First-principles data

FrCr3S5 (space group C2/m) was studied in r²SCAN, where its net magnetization equals 0.19 T.
MgTiAu2 (space group Pmmm) was studied in r²SCAN, where its net magnetization equals 0.17 T and its spin polarization at the Fermi level equals 18 %.